ordered Al0.25Ga0.75BiS2 (P-1, #2) | r2SCAN (remark: doubtful: it includes the strain energy of another functional's geometry) | enthalpy of formation -0.60 eV per atom